Formula & Symmetry & System & Functional & Theoretical direct band gap [eV] \\
\hline
Rb2TiCl4Br2 & I4/mmm & (100) surface, 10.7 Å film & HSE & 3.176 \\
Cs1 H2 O2 P1 & Pnma, #62 & - & sX-LDA & 6.252 \\
MgHg2SSe2 & Cmc21 & (010) surface, 10.9 Å film & HSE12s & 1.902 \\
HgBiAs & P3m1 & (11-20) surface, 8.2 Å film & HISS+SOC & 0.965 \\